First-principles data

hafnium triselenide (HfSe3) in P21/m, substitutional Si impurity at the Se site (Si_Se) (site 1 of 3), 8.33% Si
functional: r2SCAN+rVV10
unit-cell parameter a: 5.380 Å
lattice constant b: 3.645 Å
lattice constant c: 9.451 Å
average distance from the dopant site to its nearest neighbor: 2.272 Å
relative change in mean atomic volume: -2.616 %

CsAcS2 (cesium actinium sulfide) in R-3m, (11-20)-oriented surface, 8.9 Å film
functional: PBEsol
conduction band minimum below the vacuum level: 1.69 eV

IrGa2 in P-62m, In substituting for Ga (12-fold site), 1 in 18
functional: r2SCAN
density of states N(E) averaged over approximately E_F ± 0.4 eV: 0.280 states/eV per atom

Nb-Fe-Ga compound NbFe3Ga2 in P-3m1
functional: MACE-MPA-0 (machine-learned potential)
elastic stiffness constant C44: 44.80 GPa
VRH Poisson's ratio: 0.335
polycrystalline P-wave velocity: 5.504 km/s
polycrystalline shear wave velocity: 2.742 km/s
Debye characteristic temperature from elastic data: 388.9 K

Ba-Mg-Au-Zn compound BaMgAu2Zn in I-4m2, (1 0 0)-oriented surface, 8.7 Å film
functional: LDA
remark: doubtful
density of states N(E) averaged over approximately E_F ± 0.2 eV: 0.535 states/eV per atom

CaAuP (calcium gold phosphide) in P63/mmc, substitutional As impurity at the P site (As_P), 1 in 8
functional: TM
substitution energy: 0.03 eV

HfZr3N4 in P-6m2, neutral N vacancy (next to 6 Zr), 32-atom cell
functional: r2SCAN+D3(BJ)-ATM
density of states N(E) averaged over approximately E_F ± 0.4 eV: 0.297 states/eV per atom

In-Al compound InAl2 in P-3m1, substitutional Ge impurity at the Al site (Ge_Al), 1 in 18
functional: PBEsol
remark: doubtful: the k-mesh, or the interpolation on it, may be too coarse
substitution energy: 0.09 eV

Fe5Ag2Pt2Ni in Pmm2
functional: PBEsol
ΔE_f: 0.09 eV atom⁻¹

Mg-Co-Sn compound Mg6CoSn2 in P-62m, substitutional Au impurity at the Mg site (Au_Mg) (13-fold site), 1 in 18
functional: PBEsol
substitution energy: -0.24 eV

BaSr2Lu2O5Te in I4mm
functional: r2SCAN
theoretical band gap: 2.76 eV

Sr-Ir-Zn-Sn compound Sr2Ir4ZnSn3 in P-4m2, neutral missing Sr atom (V_Sr), 30-atom cell
functional: r2SCAN
density of states N(E) averaged over approximately E_F ± 0.4 eV: 0.386 states/eV per atom

RbPbSbCl6 in P312, neutral Pb-on-Cl antisite defect (Pb_Cl), 27-atom cell
functional: DD-RSH-CAM
remark: doubtful
theoretical largest energy gap near the Fermi level: 2.829 eV

Mg-Pt-Ag compound MgPt5Ag2 in I4/mmm, (1 0 0)-oriented surface, 3.9 Å film
functional: HSE06
density of states N(E) averaged over approximately E_F ± 0.2 eV: 0.595 states/eV per atom

Nb4Co4Si3Ge in P-43m
functional: r2SCAN
volume: 14.7 A^3/atom

ZrOsAs in P31m, neutral Zr-on-Os antisite, 27-atom cell
functional: r2SCAN+SOC
density of states N(E) averaged over approximately E_F ± 0.4 eV: 0.453 states/eV per atom

PdAuSnSb (palladium gold tin antimonide), (11-20) surface slab, about 8 Å thick, with Si for the outermost Sn
functional: optPBE-vdW
density of states N(E) averaged over approximately E_F ± 0.2 eV: 0.386 states/eV per atom

SnGeO3 in P21/c, two-dimensional structure, 2 layers
functional: HSEsol+SOC
average electron effective mass: 0.63 m₀

Ti4NbGe3 in I4/mcm, (100) surface, 10.0 Å film
functional: HSE06
theoretical band gap: 0.00 eV

LaMnFeSi2 (lanthanum manganese iron silicide) in I-4m2, neutral missing Fe atom (V_Fe), 25-atom cell
functional: HSE06
density of states N(E) averaged over approximately E_F ± 0.4 eV: 0.328 states/eV per atom
electron spin polarization in an energy window around E_F: -16.93 %
cell spin magnetic moment: 30.51 Bohr magnetons
largest on-site spin moment: 3.909 Bohr magnetons

Ti-Zn-Al compound Ti3ZnAl in C2/c, substitutional Hg impurity at the Al site (Hg_Al), 1 in 6
functional: MACE-MPA-0 (machine-learned potential)
substitution energy: 0.76 eV

Ag2ClBr in I-42d, S substituting for Cl, 1 in 8
functional: PBEsol
remark: doubtful
cell spin magnetic moment: 1.002 Bohr magnetons
largest on-site spin moment: 0.206 Bohr magnetons

AgCuInGaSe4 in I-4, substitutional Hg impurity at the In site (Hg_In), 1 in 4
functional: PBEsol
substitution energy: 1.09 eV

PbCd2Se3 in C2/c, (010) surface, 18.5 Å film
functional: HSE06
conduction band minimum below the vacuum level: 3.90 eV